Simulation summary

Calculations on Zr5Co19P12 in P-62m with r2SCAN meta-GGA yield a G-modulus of 122 GPa and a Young's modulus (Y) of 309 GPa. With r2SCAN meta-GGA, we obtain for CdSiP2 in I-42d a volume per atom of 21.2 Å3/atom. With r2SCAN+rVV10, we obtain for KAg2Te2 in I4/mmm a volume per atom of 28.7 Å3/atom. Calculations on MnIn4 in Im-3m with r2SCAN meta-GGA yield a magnetization M of 0.00 μB/atom.